First-principles data

Q: What does TM give for a neutral Se vacancy in Cs2Mn3Se4 (space group Ibam) (36-atom cell, from the pure elements) (remark: not the ground state; doubtful: it includes the strain energy of another functional's geometry)?
A: The E_f is 3.71 eV.

Task: estimate the DFT (PBEsol) result for a neutral Pt vacancy defect (Vac_{Pt}) (next to 5 Cu, 1 Ni and 6 Pt) in Pt₃NiCu₄ (space group #38) (32-site supercell, all Δμ = 0 relative to the elemental phases).
Answer: E_f 1.45 eV

Q: What does DFT (PBEsol) give for a neutral Pd vacancy defect (Vac_{Pd}) (next to 2 Au, 8 Pd and 2 Zn) in Pd₆AuZn (space group #123) (32-site supercell, all Δμ = 0 relative to the elemental phases)?
A: The E_f is 1.31 eV.

Task: estimate the r²SCAN+SOC result for a neutral Te vacancy defect (Vac_{Te}) (site 2 of 2) in ordered ZnS₀.₂₅Se₀.₂₅Te₀.₅ (space group #160) (32-site supercell, all Δμ = 0 relative to the elemental phases) (remark: doubtful: it includes the strain energy of another functional's geometry).
Answer: E_f 3.45 eV

Task: estimate the r²SCAN+D3(BJ) result for a neutral S antisite on the Se site (S_{Se}) (next to 2 Cu and 2 In) in Cu₂InSe₂S (space group #9) (36-site supercell, all Δμ = 0 relative to the elemental phases).
Answer: E_f -0.28 eV

Q: What does r2SCAN meta-GGA give for a neutral S vacancy in Sr3SSe2 (space group P-3m1) (24-atom cell, from the pure elements)?
A: The E_f is 5.38 eV.

Q: What does DFT-LDA give for a neutral O interstitial (Oᵢ) in SnGe₆STe₆ (space group #8) (42-site supercell, all Δμ = 0 relative to the elemental phases) (remark: doubtful: it includes the strain energy of another functional's geometry)?
A: The E_f is -1.29 eV.

Task: estimate the r²SCAN+D3(BJ) result for a neutral S antisite on the Se site (S_{Se}) (site 1 of 4) in Hf₂TiS₂Se₄ (space group #156) (36-site supercell, all Δμ = 0 relative to the elemental phases).
Answer: E_f -0.34 eV

Task: estimate the r²SCAN+rVV10 result for a neutral H interstitial in Y2RuCoSi2 (space group P-4m2) (24-atom cell, from the pure elements) (remark: doubtful: it includes the strain energy of another functional's geometry).
Answer: E_f -0.73 eV

Q: What does PET-MAD-S 1.6+D3(BJ) (machine-learned potential) give for a neutral H interstitial (Hᵢ) in ordered In₀.₁₂₅Ga₀.₈₇₅As (space group #6) (32-site supercell, all Δμ = 0 relative to the elemental phases)?
A: The E_f is 1.22 eV.

Q: What does HSE06 hybrid DFT give for a neutral Sn interstitial in BaSn2O3 (space group C2) (36-atom cell, from the pure elements) (remark: doubtful: it includes the strain energy of another functional's geometry)?
A: The E_f is 3.08 eV.

Q: What does SevenNet-l3i5 (machine-learned potential) give for a neutral Si antisite on the Ni site (Si_{Ni}) in SrNi₂Si₂N (space group #139) (30-site supercell, all Δμ = 0 relative to the elemental phases)?
A: The E_f is 0.83 eV.

Q: What does DFT (PBEsol) give for a neutral P vacancy in Ba2HgPSb (space group P-1) (30-atom cell, from the pure elements)?
A: The E_f is 1.38 eV.

Task: estimate the DFT-LDA result for a neutral Nb-on-Cr antisite in Nb3Cr (space group Fm-3m) (32-atom cell, Nb-rich) (remark: doubtful: it includes the strain energy of another functional's geometry).
Answer: E_f -0.09 eV

Task: estimate the DFT (PBEsol) result for a neutral Zn antisite on the Ir site (Zn_{Ir}) (next to 12 Ir) in Ir₇Zn (space group #225) (Ir-rich environment, 32 atoms per supercell) (remark: doubtful).
Answer: E_f 0.70 eV

Q: What does PET-MAD-S 1.6 (machine-learned potential) give for a neutral Sc vacancy defect (Vac_{Sc}) in Y₂ScZn (space group #99) (32-site supercell, all Δμ = 0 relative to the elemental phases)?
A: The E_f is 1.92 eV.

Task: estimate the DFT (PBEsol) result for a neutral K vacancy defect (Vac_{K}) (14-fold site) in K₅PtAuO₂ (space group #123) (36-site supercell, all Δμ = 0 relative to the elemental phases).
Answer: E_f 1.04 eV

Q: What does r²SCAN+D3(BJ) give for a neutral As antisite on the Sb site (As_{Sb}) (site 3 of 5) in In₇PAsSb₅ (space group #1) (28-site supercell, all Δμ = 0 relative to the elemental phases) (remark: doubtful: it includes the strain energy of another functional's geometry)?
A: The E_f is -0.18 eV.

Task: estimate the mBEEF result for a neutral native H interstitial (Hᵢ) in Cs₃MnH₅ (space group #140) (36-site supercell, all Δμ = 0 relative to the elemental phases) (remark: doubtful: it includes the strain energy of another functional's geometry).
Answer: E_f 0.29 eV

Task: estimate the r2SCAN meta-GGA result for a neutral native Rb interstitial (Rbᵢ) in RbCaVCl₆ (space group #149) (27-site supercell, all Δμ = 0 relative to the elemental phases) (remark: doubtful: the run may have ended in a false, metastable or unconverged electronic or spin state).
Answer: E_f -3.35 eV

Q: What does OFR2 give for a neutral H interstitial (Hᵢ) in ordered InAs₀.₂Sb₀.₈ (space group #8) (30-site supercell, all Δμ = 0 relative to the elemental phases) (remark: doubtful: it includes the strain energy of another functional's geometry)?
A: The E_f is 0.91 eV.

Task: estimate the PET-OMat-S (machine-learned potential) result for a neutral S vacancy in Mo3S3Br (space group R-3) (28-atom cell, from the pure elements).
Answer: E_f 3.03 eV

Task: estimate the r2SCAN meta-GGA result for a neutral Ti-on-Sn antisite in Zr2TiSn (space group P4/mmm) (32-atom cell, from the pure elements).
Answer: E_f 1.50 eV

Q: What does HSE06 hybrid DFT give for a neutral Ag vacancy defect (Vac_{Ag}) in Ca₂RuAgO₆ (space group #146) (40-site supercell, all Δμ = 0 relative to the elemental phases) (remark: doubtful: the cell isn't fully relaxed)?
A: The E_f is 1.29 eV.